crystal, case, functional, remark, ¹⁷O QCC (C_Q) [MHz]
a-InGaZnO4, "O atom (bonded to 2 In, 1 Ga and 1 Zn; to 1 In, 1 Ga and 1 Zn without the defect; 2.93 Å from the defect) at an O vacancy (charge 0; the missing O was bonded to 1 Ga and 2 Zn; nearest metals Ga at 1.5 Å, Zn at 1.5 Å, Zn at 2.2 Å, Ga at 3.2 Å and Ga at 3.6 Å)", LAK on r2SCAN geometries, such values missed their lab check; a learned potential made the glass, 2.09